According to r2SCAN+U, Mn$_{2}$CoLi$_{3}$O$_{6}$ (space group C2) has a ΔE to next VB (same spin) of 0.41 eV.
According to r²SCAN, FeK$_{2}$S$_{2}$F (space group P$\bar{3}$m1) has a nearest-neighbour bond length d(Fe–S) of 2.50 Å, a nearest-neighbour bond length d(K–F) of 2.65 Å and a nearest-neighbour bond length d(K–S) of 3.12 Å.
At the r²SCAN level, CuK$_{3}$O$_{2}$ (space group P4$_{1}$2$_{1}$2) shows a rate of change of the band gap with pressure of 116 meV/GPa, a theoretical dE_g/d ln V of -3.80 eV, a theoretical change in the smallest direct energy gap per unit volumetric strain of -3.80 eV and a bulk modulus B of 32.9 GPa.
According to HSE06, Cs2KGaAs2 (space group Ibam) has a theoretical band-gap energy of 1.45 eV.